Computed values

SiSn (space group #51) / DFT-PBE (remark: doubtful: the k-mesh, or the interpolation on it, may be too coarse) / electronic DOS in a window of about ±0.2 eV centered on the Fermi energy 0.384 states/eV per atom / average Fermi velocity 10.11 10⁵ m/s
PtRu (space group #123), +1.6% biaxial strain in the (001) plane, other dimensions held / DFT (LDA) / electronic DOS in a window of about ±0.2 eV centered on the Fermi energy 1.371 states/eV per atom / average Fermi velocity 4.726 10⁵ m/s / E(ε) − E(0) 15.74 meV per atom / ⟨σ∥⟩ (tension positive) 10.78 GPa
Pt2Si3 (space group #194), +1.6% biaxial strain in the (0001) plane, other dimensions held / LAK / electronic DOS in a window of about ±0.2 eV centered on the Fermi energy 0.266 states/eV per atom
CoTi (space group #187) / WC / electronic DOS in a window of about ±0.2 eV centered on the Fermi energy 1.384 states/eV per atom / average Fermi velocity 2.209 10⁵ m/s
NbTaN2 (space group #51) / DFT-r2SCAN / electronic DOS in a window of about ±0.2 eV centered on the Fermi energy 0.163 states/eV per atom
RuIr (space group P-6m2) / DFT-PBE (remark: doubtful) / electronic DOS in a window of about ±0.2 eV centered on the Fermi energy 0.965 states/eV per atom
SnCdS2 (space group P4/mmm), +3% uniaxial strain along [100], other dimensions held / PBEsol+SOC / electronic DOS in a window of about ±0.2 eV centered on the Fermi energy 0.189 states/eV per atom / average Fermi velocity 6.421 10⁵ m/s
Ag4Cu3Al (space group Pmm2) / DFT-r2SCAN / electronic DOS in a window of about ±0.2 eV centered on the Fermi energy 0.271 states/eV per atom
InSb (space group Pmmn), -2.25% uniaxial strain along [100] / PBEsol+D3 / electronic DOS in a window of about ±0.2 eV centered on the Fermi energy 0.417 states/eV per atom
TaTiSiGe (space group #47), -1.5% biaxial strain in the (001) plane / vdW-DF-cx (remark: doubtful: the average over energy may be far from the value at the Fermi level itself, and can even change the other way) / electronic DOS in a window of about ±0.2 eV centered on the Fermi energy 0.518 states/eV per atom
VMoS3Se (space group #156), +1.5% uniaxial strain along [1-100] / optB88-vdW / electronic DOS in a window of about ±0.2 eV centered on the Fermi energy 0.259 states/eV per atom / spin polarization ratio near the Fermi energy -34.46 % / highest spin moment of any atom 0.763 μ_B
ZrMoS4 (space group #65), at 1 GPa / DFT-r2SCAN / electronic DOS in a window of about ±0.2 eV centered on the Fermi energy 0.747 states/eV per atom
Ba2SbNbO6 (space group #123) / DFT-PBEsol (remark: doubtful) / electronic DOS in a window of about ±0.2 eV centered on the Fermi energy 0.136 states/eV per atom
InScGeO (space group #166) / LAK / electronic DOS in a window of about ±0.2 eV centered on the Fermi energy 0.331 states/eV per atom
Zr2Sn2SSe7, sheet / DFT-PBEsol / electronic DOS in a window of about ±0.2 eV centered on the Fermi energy 0.195 states/eV per atom
ZnAgPt2 (space group #123) / DFT (LDA) / electronic DOS in a window of about ±0.2 eV centered on the Fermi energy 0.323 states/eV per atom / average Fermi velocity 9.407 10⁵ m/s
MnFeNi6 (space group P4/mmm) / DFT-PBE / electronic DOS in a window of about ±0.2 eV centered on the Fermi energy 0.723 states/eV per atom / spin polarization ratio near the Fermi energy -41.90 % / highest spin moment of any atom 3.363 μ_B
CuCoZr2 (space group #6) / TPSS / electronic DOS in a window of about ±0.2 eV centered on the Fermi energy 0.923 states/eV per atom / average Fermi velocity 2.243 10⁵ m/s
C15 ZrV2 (space group Fd-3m) / DFT-PBEsol / electronic DOS in a window of about ±0.2 eV centered on the Fermi energy 1.855 states/eV per atom
NbTiSr2O6 (space group #87), +3% biaxial strain in the (001) plane / BLYP / electronic DOS in a window of about ±0.2 eV centered on the Fermi energy 0.256 states/eV per atom / E(ε) − E(0) 19.58 meV per atom / ⟨σ∥⟩ (tension positive) 7.677 GPa
fluorite-type Sn2Pt / DFT-PBE / electronic DOS in a window of about ±0.2 eV centered on the Fermi energy 0.366 states/eV per atom / average Fermi velocity 8.822 10⁵ m/s / G_VRH 23.85 GPa / aggregate Young's modulus Y (VRH) 65.78 GPa / elastic stiffness constant C11 131.0 GPa / elastic stiffness constant C12 70.63 GPa
WZrN2 (space group #187), at 7.5 GPa / DFT-r2SCAN / electronic DOS in a window of about ±0.2 eV centered on the Fermi energy 0.155 states/eV per atom
TiMo3N4 (space group P-3m1), +1% biaxial strain in the (0001) plane / DFT (LDA) / electronic DOS in a window of about ±0.2 eV centered on the Fermi energy 0.418 states/eV per atom / E(ε) − E(0) 3.945 meV per atom / ⟨σ∥⟩ (tension positive) 7.073 GPa
GeSi6C (space group #6) / SCAN / electronic DOS in a window of about ±0.2 eV centered on the Fermi energy 0.065 states/eV per atom